HSE06 on r2SCAN geometries predicts that a Ga atom (bonded to 4 O; 3.62 Å from the defect) at an O vacancy (charge +2; the missing O was bonded to 1 In and 2 Ga; nearest metals In at 2.2 Å, Ga at 2.7 Å, Ga at 2.8 Å, In at 3.3 Å and Ga at 3.5 Å) in amorphous In-Ga-Zn-O (In:Ga:Zn = 1:4:1) (remark: such values missed their lab check; a learned potential made the glass) has a quadrupole coupling C_Q of ⁷¹Ga of 14.8 MHz.
r2SCAN with semicore states predicts that a Ga atom (bonded to 5 O at 1.88 to 2.12 Å) in amorphous In-Ga oxide (In:Ga = 3:1) (defect-free, quenched sample 1) (remark: such values missed their lab check; a learned potential made the glass) has a quadrupole coupling C_Q of ⁷¹Ga of -19.5 MHz.
r2SCAN meta-GGA predicts that a Ga atom (bonded to 4 O at 1.83 to 1.96 Å) in melt-quenched amorphous InGaZnO$_{4}$ (quench rate 270 K/ps) (sample 3, generated by quenching, no defect introduced) (remark: such values missed their lab check; a learned potential made the glass) has a quadrupole coupling C_Q of ⁷¹Ga of 20.0 MHz and a field-gradient asymmetry η of 0.30.
HSE06 on r2SCAN geometries gives a Ga atom (bonded to 4 O; to 5 O without the defect; 3.45 Å from the defect) at an O vacancy holding one H (charge +1; as H on metal; the missing O was bonded to 2 Ga and 2 Zn; nearest metals Ga at 1.9 Å, Zn at 2.0 Å, Zn at 2.3 Å, Ga at 2.4 Å and Ga at 3.2 Å) in amorphous Ga-Zn oxide (Ga:Zn = 5:1) (remark: such values missed their lab check; a learned potential made the glass) a quadrupole coupling C_Q of ⁷¹Ga of 17.6 MHz.